Computed values

formula; symmetry; system; method; result
Cd3 Mg1 S1 Se3; P3m1, #156; ε_biax = -4.5% in the (0001) plane, all other strains zero; r2SCAN+rVV10; "hole mass (harmonic mean over directions) 0.372 m_e; energy relative to the unstrained cell 47.93 meV/atom; mean in-plane stress, positive in tension -6.646 GPa"
Hf2ZrGeO8; Cmmm; -; r²SCAN; "hole mass (harmonic mean over directions) 2.021 m_e; shear modulus (Hill average) 114.9 GPa; Young's modulus (Hill average) 295.5 GPa; Poisson's ratio (Hill average) 0.286; longitudinal speed of sound in a polycrystal 7.079 km/s"